DFT results

[r²SCAN ΔSCF on r²SCAN+rVV10 geometries] amorphous SiO₂ surface with OH at an areal density of 4.1 nm⁻², C atom (in a molecule with no bond to the surface; bonded to 3 H and C; one of 2 alike) of intact adsorbed iPrOH, coverage 0.69 per nm² (remark: not checked against measurements; one small patch, and a learned potential made the glass; the surface is metastable, as it has a lower form): core-level C 1s binding-energy shift (relative to C bonded to 3 H and C in gaseous iPrOH) = -0.61 eV, initial-state part of the C 1s shift (relative to C bonded to 3 H and C in gaseous iPrOH) = 0.23 eV, final-state (screening) part of the C 1s shift (relative to C bonded to 3 H and C in gaseous iPrOH) = -0.84 eV
[HSE06 ΔSCF on r²SCAN+rVV10 geometries] hydroxylated monoclinic HfO2(-111), with 2.3 terminal OH and 2.3 bridging OH per nm², C atom (in C8H21HfN2O; bonded to 3 H and C; one of 4 alike) of the adsorbed product of the step O-Hf(NEt2)3* + H2O → O-Hf(NEt2)2(OH)* + HNEt2 (earlier: Hf(NEt2)4 binds at O-H and loses NEt2 as HNEt2), coverage 0.76 per nm² (remark: not checked against measurements; the product may have lower forms): core-level C 1s binding-energy shift (relative to C bonded to 3 H and C in gaseous Hf(NEt2)4) = -0.26 eV
[r²SCAN ΔSCF] C (Fd-3m), Ge on C's site next to N on C's site, charge -1, atom: C with 3 C at 1.51 to 1.52 Å and 1 Ge at 1.84 Å, 1.8 Å from the defect (remark: such values missed their lab check): C 1s core-level shift relative to the perfect crystal = -2.07 eV, initial-state C 1s binding-energy shift with respect to the pristine crystal = -1.98 eV, final-state relaxation contribution to the C 1s BE shift from the perfect-lattice value = -0.09 eV
[RPBE ΔSCF on r²SCAN+rVV10 geometries] adsorbate-free Mo (110) facet, C atom (bonded to 2 H and 2 C) of intact adsorbed (2,4-dimethylpentadienyl)(ethylcyclopentadienyl)ruthenium, coverage 0.89 per nm² (remark: not checked against measurements; partly dissociated, with a bond stretched by over 18%; the hole is probably overscreened in this small cell; a charge-transfer final state, so the main line may lie higher): core-level C 1s binding-energy shift (relative to C bonded to 2 H and 2 C in gaseous Ru(EtCp)(dmpd), after adding the adsorbate-free surface's work function) = -0.23 eV
[PBEsol ΔSCF on r²SCAN+rVV10 geometries] beta-Si₃N₄ (0001) (clean surface), C atom (bonded to H, N and C, and to N of the surface; one of 2 alike) of intact adsorbed pyridine, coverage 0.67 per nm² (remark: not checked against measurements; the surface is metastable, as it has a lower form): core-level C 1s binding-energy shift (relative to C bonded to H, N and C in gaseous pyridine) = 0.38 eV
[HSE06 ΔSCF on r²SCAN geometries] alpha-Al₂O₃ (#167), carbon–germanium complex (C_O–Ge_Al), charge -1, atom: C with 1 Ge at 1.78 Å and 3 Al at 1.86 to 1.93 Å, part of the defect (remark: such values missed their lab check): C 1s XPS chemical shift vs. C on the Al site (q = +1) = -12.78 eV
[RPBE ΔSCF on r²SCAN+rVV10 geometries] Ru(0001) slab with an ordered (2×2) overlayer of O adatoms in threefold hcp positions (¼ monolayer), C atom (in C2H5; bonded to 2 H and C, and to 2 Ru of the surface) of the adsorbed product of the step ZnEt2 → ZnEt* + Et*, coverage 0.99 per nm² (remark: not checked against measurements; the product may have lower forms): binding-energy shift of the C 1s XPS peak, vacuum-referenced by adding the adsorbate-free surface's work function, relative to C attached to 3 H and one C in gas-phase ZnEt2 = -1.45 eV
[r²SCAN ΔSCF on r²SCAN+rVV10 geometries] bare a-InGaZnO₄, C atom (in C6H18N3Si; bonded to 3 H and N; C-N 1.48 Å) of reacted SiH(NMe2)3 (split into C6H18N3Si (on O and Zn) and H (on Ga)), coverage 0.86 per nm² (remark: not checked against measurements; one small patch, and a learned potential made the glass; other products may be lower): C 1s core-level shift relative to C bonded to 3 H and N in gas-phase SiH(NMe2)3 = 0.76 eV, initial-state component of the C 1s chemical shift with respect to C with one N and 3 H neighbours in tris(dimethylamino)silane vapour = 2.12 eV, final-state (screening) part of the C 1s shift (relative to C bonded to 3 H and N in gaseous SiH(NMe2)3) = -1.36 eV
[r²SCAN ΔSCF on r²SCAN+rVV10 geometries] anatase TiO₂(001) hydroxylated to 4.7 terminal OH groups/nm², C atom (bonded to 3 H and C; 2.1 Å above the adsorbate-free surface's top heavy atom) of intact adsorbed iPrOH, coverage 0.78 per nm² (remark: not checked against measurements; the real surface's full reconstruction is left out): core-level C 1s binding-energy shift (relative to C bonded to 3 H and C in gaseous iPrOH) = -0.06 eV, initial-state part of the C 1s shift (relative to C bonded to 3 H and C in gaseous iPrOH) = 1.06 eV, final-state (screening) part of the C 1s shift (relative to C bonded to 3 H and C in gaseous iPrOH) = -1.12 eV
[PBEsol ΔSCF on r²SCAN+rVV10 geometries] bare NiSi(010), in the setting Pnma, whose b is the shortest axis, C atom (bonded to H, O and 2 C) of intact adsorbed iPrOH, coverage 0.89 per nm² (remark: not checked against measurements; the thin slab distorts; the surface is metastable, as it has a lower form): core-level C 1s binding-energy shift (relative to C bonded to H, O and 2 C in gaseous iPrOH, after adding the adsorbate-free surface's work function) = -0.51 eV
[HSE06 ΔSCF on r²SCAN+rVV10 geometries] Si(100)-(2×1) with two H atoms per dimer, one at each end, C atom (in C7H7O; bonded to 3 C) of reacted benzaldehyde (turned into C7H7O (with H from the slab, on Si)), coverage 0.85 per nm² (remark: not checked against measurements; other products may be lower): core-level C 1s binding-energy shift (relative to C bonded to 3 C in gaseous benzaldehyde) = -1.46 eV
[PBEsol ΔSCF on r²SCAN+rVV10 geometries] hydroxylated wz-ZnO(0001) (5.6 μ-OH nm⁻²), C atom (in C2H5O3Zn; bonded to 3 H and C) of the adsorbed product of the step O-ZnEt* + O3 → O-Zn(OOOEt)* (earlier: ZnEt2 binds at O-H and loses Et as C2H6), coverage 0.92 per nm² (remark: not checked against measurements; the slab has an unscreened polarization field; the product may have lower forms): core-level C 1s binding-energy shift (relative to C bonded to 3 H and C in gaseous ZnEt2) = -1.97 eV